{"compound": "GaAl₂Sb₃ (gallium aluminum antimonide)", "space_group": "I-4m2", "method": "evGW@r2SCAN", "remark": "doubtful: the pseudopotential, basis or grid may have caused an error", "calculated direct band gap [eV]": 1.548}
{"compound": "LaAlPAs", "space_group": "P-4m2", "system": "at the lattice parameters of InAlPAs", "method": "DFT-r2SCAN", "N(E) within ~0.2 eV of EF [states/eV per atom]": 0.106}
{"compound": "Au2InAlS2Se2", "space_group": "C2", "method": "revTPSS", "remark": "doubtful: it includes the strain energy of another functional's geometry", "ΔHf [eV/atom]": -0.3}
{"compound": "Rb₂CaCl₂I₂", "space_group": "I4/mmm", "method": "HSE06+BSE", "589 nm refractive index with excitonic contributions included": 1.914}
{"compound": "RbKAu₂C₄ (rubidium potassium gold carbide)", "space_group": "P-4m2", "method": "SevenNet-0 (machine-learned potential)", "highest zone-center phonon frequency of the computed cell [cm-1]": 2002}
{"compound": "Y₂OSeF₂", "space_group": "R-3m", "method": "DFT-r2SCAN", "electron band mass [mₑ]": 1.07}
{"compound": "ScInW₂N₆ (scandium indium tungsten nitride)", "space_group": "Pm", "method": "PET-OMAD-S (machine-learned potential)", "θD^el [K]": 350.1}
{"compound": "Ta₄CoSi (tantalum cobalt silicide)", "space_group": "I422", "method": "DFT-r2SCAN", "length of lattice vector a [angstrom]": 6.155, "cell parameter along the c axis [angstrom]": 4.973, "density [g/cm3]": 14.29, "average distance from each atom to its closest neighbor [angstrom]": 2.579, "shortest Co nearest-neighbour distance [angstrom]": 2.487, "longest Co–X distance (X = first-shell neighbor) [angstrom]": 2.625}
{"compound": "YCuOTe", "space_group": "P4/nmm", "system": "5 GPa", "method": "AM05", "average volume per atom [Å³ per atom]": 17}
{"compound": "ZnSnBi₂ intermetallic", "space_group": "I-42d", "method": "DFT (LDA)", "N(E) within ~0.2 eV of EF [states/eV per atom]": 0.107}
{"compound": "CsScSeTe", "space_group": "R3m", "method": "r2SCAN+D3(BJ)-ATM+SOC", "hole effective mass (harmonic mean over directions) [mₑ]": 0.331}
{"compound": "HfNbZnC (hafnium niobium zinc carbide)", "space_group": "P-3m1", "method": "HISS", "N(E) within ~0.2 eV of EF [states/eV per atom]": 0.370}
{"compound": "Ga₅Al₃TeSe₇", "space_group": "P3m1", "system": "under biaxial strain of -0.75% in the (0001) plane", "method": "HSE06+D3(BJ)", "lowest Γ-point phonon frequency excluding acoustic modes (imaginary reported as negative) [cm-1]": 15.04}
{"compound": "BaNiSnGe₂ (barium nickel tin germanide)", "space_group": "I4mm", "method": "AM05", "average volume per atom [Å³ per atom]": 21}
{"compound": "GaBNAs", "space_group": "P-6m2", "system": "at 1 GPa", "method": "r2SCAN+D3(BJ)", "length of lattice vector a [angstrom]": 3.270, "density [g/cm3]": 4.526, "average distance from each atom to its closest neighbor [angstrom]": 1.888, "shortest B nearest-neighbour distance [angstrom]": 1.888, "longest B–X distance (X = first-shell neighbor) [angstrom]": 1.888, "ΔV/V [%]": -3.159}
{"compound": "Mg₂Ga₃AlO₈ (magnesium gallium aluminum oxide)", "space_group": "R3m", "method": "DFT-PBEsol", "hole effective mass (harmonic mean over directions) [mₑ]": 1.461, "arithmetic mean of the Voigt and Reuss shear moduli [GPa]": 84.77, "Young's modulus (Voigt–Reuss–Hill average) [GPa]": 219.8, "C11 [GPa]": 319.9, "C12 [GPa]": 127.0}
{"compound": "HfCuSn", "space_group": "P-6m2", "method": "DFT-r2SCAN", "ρ × λ parallel to the c axis [10⁻¹⁶ Ω m²]": 28.64}
{"compound": "Pb₄CdS₃Se₂", "space_group": "I4mm", "method": "DFT-r2SCAN", "remark": "without LO-TO splitting", "highest-frequency Γ mode without LO–TO splitting [cm-1]": 221}
{"compound": "chalcopyrite ZnGeN₂", "method": "DFT-PBEsol", "θD^el [K]": 591.0}
{"compound": "SrCuBi intermetallic", "space_group": "P6₃/mmc", "method": "DFT-r2SCAN", "lowest Γ-point phonon frequency excluding acoustic modes (imaginary reported as negative) [cm-1]": 51.05}
{"compound": "Sc₃Ir₂In intermetallic", "space_group": "P4/mmm", "method": "LAK", "N(E) within ~0.2 eV of EF [states/eV per atom]": 0.305}
{"compound": "BaCd₂CuO₄ (barium cadmium copper oxide)", "space_group": "Amm2", "method": "DFT-r2SCAN", "density [g/cm3]": 5.963, "average distance from each atom to its closest neighbor [angstrom]": 2.119, "length of lattice vector a [angstrom]": 3.782, "b [angstrom]": 6.057, "cell parameter along the c axis [angstrom]": 11.91, "mean separation ⟨d⟩ between copper and its 4 closest neighbors [angstrom]": 1.987}
{"compound": "KBrF6", "space_group": "R-3", "method": "DFT-HSE06", "calculated direct band gap [eV]": 5.167}
{"compound": "Mo₂Si₃C₅", "space_group": "R3m", "system": "(0001) in-plane biaxial strain of +2%, no out-of-plane cell relaxation", "method": "PET-OMat-S (machine-learned potential)", "remark": "without LO-TO splitting", "highest-frequency Γ mode without LO–TO splitting [cm-1]": 788}
{"compound": "Sr₄SnGeO₈", "space_group": "C2/m", "method": "DFT-r2SCAN", "ΔHf [eV/atom]": -2.7}
{"compound": "TiMoRu₃Ir₃ intermetallic", "space_group": "P4mm", "method": "DFT-r2SCAN", "phonon-limited basal-plane resistivity at 300 K [μΩ-cm]": 16.71, "c-axis electron-phonon resistivity at 300 K [μΩ-cm]": 26.02, "electron-phonon coupling parameter": 0.569, "electron mean free path at 300 K [nm]": 5.368}
{"compound": "Zr₇In intermetallic", "space_group": "Fm-3m", "method": "MS-B86bl", "N(E) within ~0.2 eV of EF [states/eV per atom]": 1.319}
{"compound": "Sn₃Si₄C₃", "space_group": "R3m", "system": "under biaxial strain of +2% in the (0001) plane", "method": "DFT-r2SCAN", "calculated bandgap [eV]": 0.0}
{"compound": "HfZr2WN4", "space_group": "Pmm2", "method": "SevenNet-0 (machine-learned potential)", "ΔHf [eV/atom]": -1.3}
{"compound": "CoCu2In2", "space_group": "P3m1", "system": "at 8 GPa", "method": "DFT-r2SCAN", "N(E) within ~0.2 eV of EF [states/eV per atom]": 0.426, "spin polarization P close to the Fermi level [%]": -36.84}
{"compound": "Ti₂S (titanium sulfide)", "space_group": "P-3m1", "method": "r2SCAN+SOC", "ΔHf [eV/atom]": -1.1}
{"compound": "MgZnSe2", "space_group": "P3m1", "system": "at 1.5 GPa", "method": "DFT-r2SCAN", "calculated bandgap [eV]": 2.3}